Simulation summary

Compound; Space group; Functional; Remark; Mixing enthalpy with respect to Fm3̄m ScN and Fm3̄m ScAs [meV per atom]
As1 N1 Sc2; P4/mmm, no. 123; HSE06; doubtful: it includes the strain energy of another functional's geometry; 589.7
As1 N3 Sc4; Pm3̄m, no. 221; r2SCAN-L; doubtful: the cell and its end members may not have kept one structure; 498.5